Simulation summary

We ran DFT (r2SCAN) on a Si_P center in Cu3PSe4 in Pmn2_1, no. 31 (1 in 4) and found that its lattice constant a is 7.657 Å, its lattice constant b is 6.675 Å, its lattice constant c is 6.393 Å, its mean distance from the doped site to its 4 nearest neighbours is 2.297 Å and its change in volume per atom is 0.123 %.